Task: estimate the DFT (PBEsol) result for Pb2CdSn3Te6 (C2/m).
Answer: VRH shear modulus G 24.09 GPa, Young's modulus E in the Hill approximation 61.70 GPa, Poisson's ratio from the Hill-averaged bulk and shear moduli 0.280, v_L (polycrystal) 3.286 km s⁻¹, transverse wave speed c_T in a polycrystalline solid 1.815 km s⁻¹ and elastic-constant Debye temperature T_D 191.3 K

Task: estimate the MACE-MPA-0 (machine-learned potential) result for HfZrGeN (P-6m2).
Answer: VRH shear modulus G 68.88 GPa, Young's modulus E in the Hill approximation 181.7 GPa, second-order elastic constant C11 240.1 GPa, second-order elastic constant C12 124.5 GPa, second-order elastic constant C13 135.4 GPa and second-order elastic constant C33 232.5 GPa

Task: estimate the MACE-MPA-0 (machine-learned potential) result for ordered YSc0.5In0.5N2 (P4/mmm).
Answer: VRH shear modulus G 117.4 GPa, Young's modulus E in the Hill approximation 282.7 GPa, second-order elastic constant C11 309.1 GPa, second-order elastic constant C12 81.84 GPa, second-order elastic constant C13 83.82 GPa and second-order elastic constant C33 313.9 GPa

Task: estimate the PET-OMat-S (machine-learned potential) result for Ta5Ni (C2/m).
Answer: VRH shear modulus G 56.54 GPa, Young's modulus E in the Hill approximation 154.8 GPa, Poisson's ratio from the Hill-averaged bulk and shear moduli 0.369, v_L (polycrystal) 4.183 km s⁻¹, transverse wave speed c_T in a polycrystalline solid 1.905 km s⁻¹ and elastic-constant Debye temperature T_D 248.1 K

Q: What does PET-MAD-S 1.6 (machine-learned potential) give for TiVGe2Si2 (F222)?
A: The VRH shear modulus G is 109.5 GPa, the Young's modulus E in the Hill approximation is 259.8 GPa, the Poisson's ratio from the Hill-averaged bulk and shear moduli is 0.186, the v_L (polycrystal) is 6.938 km s⁻¹, the transverse wave speed c_T in a polycrystalline solid is 4.309 km s⁻¹ and the elastic-constant Debye temperature T_D is 585.6 K.

Task: estimate the MACE-MPA-0 (machine-learned potential) result for Ta2HfC3 (Immm).
Answer: VRH shear modulus G 231.2 GPa, Young's modulus E in the Hill approximation 568.7 GPa, Poisson's ratio from the Hill-averaged bulk and shear moduli 0.230, v_L (polycrystal) 6.904 km s⁻¹, transverse wave speed c_T in a polycrystalline solid 4.088 km s⁻¹ and elastic-constant Debye temperature T_D 596.7 K

Q: What does EAM (force field) give for Ta8Al (I4/mmm)?
A: The VRH shear modulus G is 60.17 GPa, the Young's modulus E in the Hill approximation is 161.1 GPa, the second-order elastic constant C11 is 225.0 GPa, the second-order elastic constant C12 is 138.4 GPa, the second-order elastic constant C13 is 136.5 GPa and the second-order elastic constant C33 is 220.7 GPa.

Task: estimate the PET-MAD-S 1.6 (machine-learned potential) result for Ba2AuP (Fm-3m).
Answer: VRH shear modulus G 22.28 GPa, Young's modulus E in the Hill approximation 56.86 GPa, second-order elastic constant C11 87.81 GPa, second-order elastic constant C12 19.53 GPa, second-order elastic constant C44 16.64 GPa and Poisson's ratio from the Hill-averaged bulk and shear moduli 0.276

Task: estimate the PET-OMAD-S (machine-learned potential) result for CaBiN (Pmmn).
Answer: VRH shear modulus G 25.71 GPa, Young's modulus E in the Hill approximation 66.29 GPa, Poisson's ratio from the Hill-averaged bulk and shear moduli 0.289, v_L (polycrystal) 3.532 km s⁻¹, transverse wave speed c_T in a polycrystalline solid 1.923 km s⁻¹ and elastic-constant Debye temperature T_D 231.7 K

Task: estimate the Stillinger-Weber (force field) result for ordered CdS0.6Te0.4 (I-4m2).
Answer: VRH shear modulus G 28.06 GPa, Young's modulus E in the Hill approximation 71.17 GPa, second-order elastic constant C11 84.43 GPa, second-order elastic constant C12 27.95 GPa, second-order elastic constant C13 37.76 GPa and second-order elastic constant C33 85.53 GPa

Q: What does MACE-MPA-0 (machine-learned potential) give for Rb2CaThS4 (P2/m)?
A: The VRH shear modulus G is 20.31 GPa, the Young's modulus E in the Hill approximation is 50.96 GPa, the Poisson's ratio from the Hill-averaged bulk and shear moduli is 0.255, the v_L (polycrystal) is 3.946 km s⁻¹, the transverse wave speed c_T in a polycrystalline solid is 2.264 km s⁻¹ and the elastic-constant Debye temperature T_D is 241.2 K.

Q: What does PET-OMat-S (machine-learned potential) give for ZrTaRu2 (P4/mmm)?
A: The VRH shear modulus G is 55.63 GPa, the Young's modulus E in the Hill approximation is 152.5 GPa, the second-order elastic constant C11 is 330.0 GPa, the second-order elastic constant C12 is 143.8 GPa, the second-order elastic constant C13 is 174.0 GPa and the second-order elastic constant C33 is 193.9 GPa.

Task: estimate the DFT (PBEsol) result for KGaC2O6 (R-3).
Answer: VRH shear modulus G 32.36 GPa, Young's modulus E in the Hill approximation 82.71 GPa, second-order elastic constant C11 163.8 GPa, second-order elastic constant C12 43.00 GPa and second-order elastic constant C13 37.15 GPa

Q: What does PET-MAD-S 1.6 (machine-learned potential) give for ZnY2Sc (P4/mmm)?
A: The VRH shear modulus G is 26.93 GPa, the Young's modulus E in the Hill approximation is 68.27 GPa, the second-order elastic constant C11 is 87.40 GPa, the second-order elastic constant C12 is 26.22 GPa, the second-order elastic constant C13 is 38.79 GPa and the second-order elastic constant C33 is 60.37 GPa.

Task: estimate the DFT (PBEsol) result for ordered Mg0.75Cd0.25Se (Cm).
Answer: VRH shear modulus G 14.45 GPa, Young's modulus E in the Hill approximation 39.46 GPa, highest Γ-point phonon frequency of the simulation cell 307.1 cm⁻¹, ΔE_mix vs. P63mc CdSe and P63mc MgSe 2.203 meV atom⁻¹, Poisson's ratio from the Hill-averaged bulk and shear moduli 0.365 and v_L (polycrystal) 4.178 km s⁻¹

Q: What does PET-MAD-S 1.6 (machine-learned potential) give for In3PSb2 (P3m1)?
A: The VRH shear modulus G is 22.11 GPa, the Young's modulus E in the Hill approximation is 57.54 GPa, the second-order elastic constant C11 is 80.87 GPa, the second-order elastic constant C12 is 31.81 GPa, the second-order elastic constant C13 is 29.43 GPa and the second-order elastic constant C33 is 91.71 GPa.

Task: estimate the HISS result for Ca2VO3 (Immm).
Answer: VRH shear modulus G 93.03 GPa, Young's modulus E in the Hill approximation 228.1 GPa, maximum local spin moment 2.461 μB, Poisson's ratio from the Hill-averaged bulk and shear moduli 0.226, v_L (polycrystal) 8.076 km s⁻¹ and transverse wave speed c_T in a polycrystalline solid 4.807 km s⁻¹

Q: What does EAM (force field) give for Ta3Co (P4/mmm)?
A: The VRH shear modulus G is 51.71 GPa, the Young's modulus E in the Hill approximation is 140.1 GPa, the second-order elastic constant C11 is 192.4 GPa, the second-order elastic constant C12 is 151.6 GPa, the second-order elastic constant C13 is 140.2 GPa and the second-order elastic constant C33 is 202.8 GPa.

Q: What does DFT (PBEsol) give for ordered MgS0.5Se0.25Te0.25 (Cm)?
A: The VRH shear modulus G is 14.36 GPa, the Young's modulus E in the Hill approximation is 39.12 GPa, the Poisson's ratio from the Hill-averaged bulk and shear moduli is 0.363, the v_L (polycrystal) is 4.748 km s⁻¹ and the transverse wave speed c_T in a polycrystalline solid is 2.204 km s⁻¹.

Task: estimate the PET-MAD-S 1.6+D3(BJ) (machine-learned potential) result for ordered Mg0.75Cd0.25At2 (I-42m).
Answer: VRH shear modulus G 5.10 GPa, Young's modulus E in the Hill approximation 13.57 GPa, highest Γ-point phonon frequency of the simulation cell 272.6 cm⁻¹, ΔE_mix vs. P42/nmc MgAt2 and P42/nmc CdAt2 0.706 meV atom⁻¹ and Poisson's ratio from the Hill-averaged bulk and shear moduli 0.331

Q: What does SevenNet-0 (machine-learned potential) give for ZnHf4InC2 (P-6m2)?
A: The VRH shear modulus G is 47.21 GPa, the Young's modulus E in the Hill approximation is 125.4 GPa, the second-order elastic constant C11 is 203.5 GPa, the second-order elastic constant C12 is 86.32 GPa, the second-order elastic constant C13 is 92.89 GPa and the second-order elastic constant C33 is 152.1 GPa.

Q: What does MACE-MPA-0 (machine-learned potential) give for SrCaAgAs (F-43m)?
A: The VRH shear modulus G is 13.35 GPa, the Young's modulus E in the Hill approximation is 35.11 GPa, the second-order elastic constant C11 is 64.98 GPa, the second-order elastic constant C12 is 14.92 GPa, the second-order elastic constant C44 is 8.52 GPa and the Poisson's ratio from the Hill-averaged bulk and shear moduli is 0.315.

Q: What does Stillinger-Weber (force field) give for ordered Zn0.25Cd0.75S0.25Te0.75 (Cm)?
A: The VRH shear modulus G is 23.55 GPa, the Young's modulus E in the Hill approximation is 61.18 GPa, the highest Γ-point phonon frequency of the simulation cell is 392.3 cm⁻¹, the ΔE_mix vs. I-42m Zn4STe3 and I-42m Cd4STe3 is 6.903 meV atom⁻¹, the Poisson's ratio from the Hill-averaged bulk and shear moduli is 0.299 and the v_L (polycrystal) is 3.810 km s⁻¹.

Q: What does MACE-MPA-0 (machine-learned potential) give for Li2YAlSe2S2 (C2)?
A: The VRH shear modulus G is 12.06 GPa, the Young's modulus E in the Hill approximation is 32.21 GPa, the Poisson's ratio from the Hill-averaged bulk and shear moduli is 0.335, the v_L (polycrystal) is 4.038 km s⁻¹, the transverse wave speed c_T in a polycrystalline solid is 2.010 km s⁻¹ and the elastic-constant Debye temperature T_D is 231.3 K.